Crystal; Space group; System; Functional; Remark; Result
Pd2Si; P-62m; point defect Na_Si, lowest-energy inequivalent site, rich limits bounded by the elemental phases or spontaneous vacancy formation, competing compounds not considered; optB86b-vdW on r²SCAN geometries; not checked against measurements; "dissolution energy of Na from bulk Na (Pd-rich) -0.08 eV; dissolution energy of Na from bulk Na (Si-rich) 1.95 eV"
clean InAs(110); -; "etch step *InBr + Br2(g) → *InBr-Br + Br (on 1 As), where Br is shared with In (Br2 splitting its Br-Br bond; once the site has reacted with 1 Br2), 1.57 nm² supercell"; rev-vdW-DF2//r²SCAN+rVV10; "not checked against measurements; a barrierless path may exist; a higher saddle may lie on the way; a lower path may exist; other bonds change too; the product isn't quite the equation's; the saddle covers only a later part of the step; the saddle covers only part of the step"; activation energy of the reverse reaction 0.03 eV
isolated Pd adatom on siloxane-terminated α-quartz SiO2(0001); -; -; transition-state theory on PBEsol with r²SCAN+rVV10's prefactor; "the same calculation in r2SCAN+rVV10 missed its lab check on barriers; only a scale, as the barrier is under 3 kT"; "hopping rate per path in the easiest direction at 25 °C 9.3e+10 s⁻¹; hopping rate per path in the easiest direction at 100 °C 1.5e+11 s⁻¹; hopping rate per path in the easiest direction at 250 °C 2.7e+11 s⁻¹; hopping rate per path in the easiest direction at 400 °C 3.7e+11 s⁻¹"
F-doped 2H-MoS2 (P63/mmc, 6.25% of S sites substituted, 2.3×10²¹ cm⁻³); -; bulk layered host, neutral dopants in periodic supercell geometry, lattice held at undoped r2SCAN+rVV10 values, site sym. m, w/o SOC; LAK on r²SCAN+rVV10 geometries; "not checked against measurements; another form is close in energy, and other methods may prefer it"; "projection of the CBM state onto F 1.6 %; CBM exchange splitting ΔE_ex (minority − majority) -0.013 eV"
amorphous In-Ga-Zn oxide (In:Ga:Zn = 5:1:6); -; "Zn atom (bonded to 4 O; 3.74 Å from the defect) (the higher in coupling of 2 such) at interstitial H (charge -1; as a hydroxyl; nearest metals Zn at 2.5 Å, Zn at 2.6 Å, Ga at 2.7 Å, In at 2.7 Å and In at 2.8 Å)"; r²SCAN; "such values missed their lab check; a learned potential made the glass; it may ionize in a larger cell; metals trap two of the electrons, and in HSE06 such forms are almost never as stable as charge +1; includes a lasting rearrangement of the glass"; "⁶⁷Zn quadrupolar coupling constant C_Q 28.0 MHz; quadrupolar asymmetry parameter η_Q 0.46"
CF2C(O)CHC(CF3)O adsorbed on Al/Cu-terminated θ-CuAl2 (101) slab; -; -; RPBE//rev-vdW-DF2; the same calculation in rev-vdW-DF2 missed its lab check; ΔE_f [H2O(g)/CH4(g)/HF(g)/H2(g) reference] 10.46 eV
bare Ir(111); -; ordered monolayer of the phosphonic acid C12H24F3O3P (R-PO(OH)2 → RPO3H* + ½ H2, R = 12,12,12-trifluorododecyl); r²SCAN+rVV10 on rev-vdW-DF2 geometries; "not checked against measurements; a thicker slab probably binds a little more strongly; a small difference, which magnifies errors"; "reaction energy per additional molecule as coverage goes from 3.14 to 3.93 nm⁻² (negative if favourable) -2.7 eV; reaction energy per additional molecule as coverage goes from 3.93 to 4.49 nm⁻² (negative if favourable) -2.3 eV"
sinoite (Si2N2O); -; nearest-neighbor C_N–C_N pair, charge -1, spin 1/2, about C1 symmetry, nucleus: O with 2 Si at 1.61 to 1.63 Å, 2.79 Å from the atom with the most spin; DD-PBE0 on HSE06 geometries; -; "¹⁷O A_iso -13.5 MHz; uniaxial hyperfine constant b of the oxygen-17 nucleus (A∥ = a + 2b) -2.10 MHz; ¹⁷O quadrupolar coupling constant C_Q -5.29 MHz; ∫(ρ↑ − ρ↓) dV over the atom's Voronoi cell 0.013 electrons"
amorphous In-Ga-O with In:Ga = 1:1; -; "Ga atom (bonded to 4 O; 2.71 Å from the defect) at an O vacancy holding one H (charge +1; as H on metal; the missing O was bonded to 3 In and 1 Ga; nearest metals In at 2.5 Å, In at 2.5 Å, In at 2.7 Å, Ga at 2.7 Å and In at 3.0 Å)"; HSE06 on r²SCAN geometries; "such values missed their lab check; a learned potential made the glass; includes a lasting rearrangement of the glass"; ⁷¹Ga quadrupolar coupling constant C_Q 12.9 MHz
a free-standing (111) film of 6 cation layers cut from cubic (fluorite, Fm-3m) CeO2; -; 1×2 cell, bare, doped with 2 La for Ce and 1 O vacancy per 102 Å² cell, dopants in the outermost cation layer; r²SCAN on r²SCAN+rVV10 geometries; not checked against measurements; "solution energy (taking up hexagonal La2O3 and giving off fluorite CeO2) -0.308 eV per La; change in E_vac(dopant side) − E_vac(far side) due to doping -0.19 eV"
GaAs; F-43m; V_As at the Ga core of the vacancy-type Frank partial, 1/3⟨111⟩ partial dislocation, line along ⟨110⟩, fault in the (111) plane, core configuration of lowest energy found, periodic images of the defect 16.0 Å apart along the line; HSE06 on r²SCAN geometries; "the same calculation in r2SCAN missed its lab check in Si; includes the potential of a charged line, which depends on the cell; may include the metastable core's own relaxation"; "segregation energy to the dislocation with E_F at VBM + 0.1 eV, sign chosen so that positive means attraction 1.08 eV; segregation energy to the dislocation with E_F at VBM + 1.22 eV, sign chosen so that positive means attraction 2.06 eV"
Al3Os2; I4/mmm; unsupported 1.1-nm-thick nanosheet with (110) faces, made, 5-atomic-layer-thick film; r²SCAN; -; "relaxed interlayer spacing d_1,2 (layers numbered from the top) 2.204 Å; relaxed interlayer spacing d_2,3 (layers numbered from the top) 2.190 Å; relaxed interlayer spacing d_3,4 (layers numbered from the top) 2.190 Å"
monoclinic ZrO2; P21/c; Pt on Zr's site, charge +2, spin 1, about C1 symmetry; DD-PBE0 on HSE06 geometries; a lower, rearranged state exists; "total spin population on the O atoms 1.47 electrons; total spin population on the Pt atoms 0.56 electrons; total spin population on the Zr atoms -0.02 electrons"
InGaZnO4 glass; -; reaction In-O + HF → In-F + H-O of one molecule with one In-O bond, typical In–O bond of 2.15 Å, with 5 O around the attacked In and 1 Ga, 1 Zn and 2 In on the leaving O, at angles of 105°, 106° and 120° to the bond; r²SCAN+rVV10; "this method missed its lab check on reaction energies; a learned potential made the glass; other bonds change too; the search is unsure in glasses with a metal; the molecule falls apart with no barrier; the attacked bond doesn't fully break"; "reaction free energy ΔG (T = 25 °C, p = 1 bar for each gas) 0.55 eV; reaction free energy ΔG (T = 400 °C, p = 1 bar for each gas) 1.12 eV; reaction free energy ΔG (T = 900 °C, p = 1 bar for each gas) 1.86 eV"
orthorhombic Sb2Se3; Pnma; interstitial Cr; HSE; "a lower state may be missing; less sure for a partly filled d or f shell; this method missed its lab check"; "triple donor level (2+/3+) above E_v 0.64 eV; triple donor level (2+/3+) below E_c 0.81 eV; transition level (0/2+) above E_v 1.17 eV; transition level (0/2+) below E_c 0.27 eV; acceptor level (-/0) above E_v 1.25 eV; acceptor level (-/0) below E_c 0.20 eV"
gas-phase ligand exchange between Ti(CH3CH(CH3)O)4 and SiH2Cl2 giving Ti(CH3CH(CH3)O)3Cl and SiH2ClOCH(CH3)2; -; -; ωB97X-D3(BJ); -; "S(TS) − S(separated reactants) at 298 K and 1 bar on the singlet spin surface -209.8 J/(mol K); zero-point energy of the singlet transition state relative to the separated reactants 8.1 kJ/mol"
S diffusion in bulk Rh; -; -; r²SCAN; this method missed its lab check; "E_m(S_Rh–V_Rh) 1.05 eV; migration barrier of the S interstitial or interstitialcy 1.87 eV"
interstitial hydrogen near the 4H-SiC(11-20)/SiO2 interface; -; amorphous SiO2 layer, 2.2 Å away from interface 1, bonded to 1 oxygen atom(s) when the charge is +1 and 1 when it is -1; HSE; "one site in one model; the defect moves or rebonds away from this site; the H stays a proton, with its electrons on the stack's own atoms; this method missed its lab check"; isotropic Si-29 hyperfine coupling constant of the atom with the largest spin density, charge state 0 -820.9 MHz
the aqueous equilibrium [Fe(H2O)6]²⁺ + Br⁻ ⇌ [FeBr(H2O)5]⁺ + H2O; -; -; ωB97M-V/SMD//B3LYP-D4 with no outer waters; "this method missed its lab check; the method's mean absolute error on like measurements is 9.3 log units"; "log K for binding at 25 °C 6.1; standard-state reaction Gibbs free energy (25 °C) -34.8 kJ/mol"
a-Si3N4 with NH2 and NH surface densities of 4.3 and 4.3 nm⁻²; -; "band of the Si-N stretch of NH2 bonded to Si (the lower in wavenumber of 2 such; 2 modes per cell) at the reacting site after the step N-H* + SiMe3(NMe2) → N-SiMe3* + HNMe2, 1.2 nm² surface cell"; rev-vdW-DF2; "not checked against measurements; one small patch, and a learned potential made the glass; the product may have lower forms"; IR band intensity per simulation cell (electric field along the surface normal) 3.0 km/mol
non-crystalline Al2O3 carrying 7.2 OH per nm² of surface; -; "O atom (bonded to C and Si; one of 3 alike) of intact adsorbed Si(OEt)4, θ = 0.45 nm⁻²"; PBEsol ΔSCF on r²SCAN+rVV10 geometries; "not checked against measurements; one small patch, and a learned potential made the glass; the surface is metastable, as it has a lower form"; O 1s XPS chemical shift with respect to gaseous tetraethyl orthosilicate (O bonded to C and Si) 0.40 eV
orthorhombic Ta3N5; -; point defect Ce_Ta, Wyckoff position 4c, coordinated by 6 N at an average distance of 2.08 Å; r²SCAN; this charge state isn't settled; "d_NN(Ce–N) at q = +3 2.26 Å; cerium displacement from the lattice site in the +3 charge state 0.29 Å; d_NN(Ce–N) at q = +2 2.26 Å; cerium displacement from the lattice site in the +2 charge state 0.26 Å"
substitutional S on the Si site 4.5 Å below the Mo/Si-terminated (110) surface of tetragonal MoSi2; -; -; rev-vdW-DF2; this method missed its lab check on pure metals; E_sub (S from H2S(g) − H2(g), Si to Si(s)) 0.94 eV
ferroelectric orthorhombic (Pca2_1) Hf0.5Zr0.5O2(111) sandwiched between short-circuited Ir(111) electrodes; -; 6 cation planes thick, ordered alloy, fcc Ir strained to fit the film, abrupt single-domain model, polarization counted from cubic fluorite, with 1/2 F added for each outermost cation at its top interface, polarized toward the top interface; PBEsol with a finer k-mesh on r²SCAN+rVV10 geometries; the same calculation in HSE06 missed its lab check; "electron barrier Φ_e at the interface with negative bound polarization charge 1.90 eV; electron barrier Φ_e at the interface with positive bound polarization charge 2.15 eV; hole injection barrier at the electrode from which the polarization points away 2.17 eV; p-type Schottky barrier with polarisation pointing towards the interface 1.93 eV"
InP; -; point defect Re_In, charge 0, atom: P with 1 Re at 2.30 Å and 3 In at 2.61 Å, 2.3 Å from the defect; PBEsol ΔSCF on r²SCAN geometries; "such values missed their lab check, which had only other elements; one k-point can split like atoms by about 0.3 eV"; P 2p binding energy shift with respect to the pristine bulk 0.18 eV
InAlP2 (P-4m2) with Cd on 6.25% of the Al sites (6.8×10²⁰ cm⁻³); -; ordered alloy, periodic array of neutral dopants, at the undoped r2SCAN lattice, no spin-orbit coupling; r²SCAN; not checked against measurements; free holes per dopant 1
Co; P6_3/mmc; under uniaxial strain perpendicular to (0001), in-plane lattice parameters fixed; GGA-PBEsol; -; small-strain constrained modulus 471 GPa
reactant complex of the gas-phase reaction Hf(CH3O)3Cp + cyclo[NHSiH2NHSiH2] → Hf(NHSiH2NHSiH2OCH3)(CH3O)2Cp; -; "singlet; second reactant: a molecular model of a silazane ring of two Si; surface modeled: silicon nitride"; ωB97X-D3(BJ); -; "Hf–Si bond length (additional bond between the reactants) 3.11 Å; Mayer bond order of the additional Hf–Si bond between the two reactants 0.17; Hf–H bond length (additional bond between the reactants) 2.14 Å; Mayer bond order of the additional Hf–H bond between the two reactants 0.23; Hirshfeld group charge Q of the atoms originating from the first reactant 0.18 e"
gas-phase protonolysis SiH2(CH3)(N(CH3)2) + H2 → SiH3N(CH3)2 + CH4; -; -; PBE0-D3(BJ)//ωB97X-D3(BJ); -; H(products) − H(reactants) at 298 K -10.8 kJ/mol
H/Ru(0001) (1 ML, fcc hollow); -; "C atom (bonded to 3 H and N; one of 3 alike) of intact adsorbed AlH3(NMe3), θ = 0.99 nm⁻²"; PBEsol ΔSCF on r²SCAN+rVV10 geometries; "not checked against measurements; the hole is probably overscreened in this small cell; a charge-transfer final state, so the main line may lie higher"; core-level C 1s binding-energy shift (relative to C bonded to 3 H and N in gaseous AlH3(NMe3), after adding the adsorbate-free surface's work function) -0.13 eV
NH2/H-terminated Si(100)-(2×1) (one of each per dimer, all NH2 on the same side of the dimer row); -; "F atom (in F4S, which has no bond to the surface; bonded to S; accepting an H bond from N; one of 2 alike) of reacted SF6 (split into F4S (with no bond to the surface) and 2 × F (on Si)), θ = 0.85 nm⁻²"; r²SCAN ΔSCF on r²SCAN+rVV10 geometries; "its lab check passed, but had no case like this; other products may be lower"; F 1s core ionization energy (relative to the vacuum level of the surface with no adsorbate, calibrated using one experimental peak) 690.33 eV
fragmentation of the Si(CH3)2(OC(CH3)(CHC(CH3)(O))) adsorbate into surface-bound Si(CH3)(OC(CH3)(CHC(CH3)(O))) and CH3 species on the platinum (111) surface; -; -; harmonic transition-state theory on rev-vdW-DF2; this method missed its lab check on barriers; "lg(k_fwd/s⁻¹) at 200 °C 7.9; lg(k_fwd/s⁻¹) at 300 °C 8.6; lg(k_fwd/s⁻¹) at 400 °C 9.2; log10 of the site-normalized backward rate constant in s⁻¹ at unit coverages, 300 °C 2.8"